LDA gives neutral interstitial H (H_i) in Hf4NbN4 (space group I4/m, No. 87) (36-atom cell, from the pure elements) (remark: doubtful: it includes the strain energy of another functional's geometry) an E_form of -1.0 eV. PBEsol predicts that a (0 0 1)-oriented Ti2NbPd8 surface (space group C2/m, No. 12) (18.0 Å film) has a density of electronic states g(E) within roughly 0.2 eV on either side of the Fermi level of 0.575 states/eV per atom. BEEF-vdW gives the (100) surface of W2Mo8Cr (space group C2/m) (15.3 Å film) a density of electronic states g(E) within roughly 0.2 eV on either side of the Fermi level of 0.802 states/eV per atom. mBJ gives CuSiO3 (space group Pmma) (remark: not the ground state) a highest spin moment of any atom of 0.792 μ_B. r²SCAN predicts that Ga7P5Sb2 (space group Cm, No. 8) has a cell parameter a of 6.911 Å, a lattice parameter b of 11.97 Å and a unit-cell parameter c of 23.01 Å. HSE06 gives CdAlSbS (space group R3m, No. 160) a heat of formation of -0.6 eV per atom. HSE06 predicts that a Si substitutional on Ga (Si_Ga) in GaAl3P3As (space group Cm, No. 8) (1 in 4) has a theoretical largest energy gap near the Fermi level of 2.042 eV and a theoretical occupied-unoccupied gap of 0.000 eV. PBEsol predicts that CrCoGe (space group Cmcm) has a density of electronic states g(E) within roughly 0.4 eV on either side of the Fermi level of 1.060 states/eV per atom, a spin polarization P close to the Fermi level of 25.94 % and a highest spin moment of any atom of 1.568 μ_B. TM predicts that a neutral Ag interstitial in CaAu4Ag2 (space group I4/mmm) (28-atom cell, from the pure elements) (remark: doubtful: it includes the strain energy of another functional's geometry) has an E_form of 2.2 eV. HISS predicts that Lu2MoO6 (space group I-42m, No. 121) has a theoretical band gap Eg of 5.7 eV. r²SCAN predicts that Pb substituting for Hf (site 1 of 3) in Hf5Zr2N7 (space group I4/mmm) (10% Pb) has a cell parameter a of 3.238 Å, a unit-cell parameter c of 32.24 Å, an average distance from the dopant site to its 6 nearest neighbors of 2.350 Å and a volumetric strain based on volume per atom of 2.991 %. r²SCAN gives neutral antisite Ta on the Ru sublattice (Ta_Ru) (next to 2 Ta and 6 Ti) in Ti5TaRu6 (space group Immm, No. 71) (24-atom cell, from the pure elements) an E_form of 1.7 eV.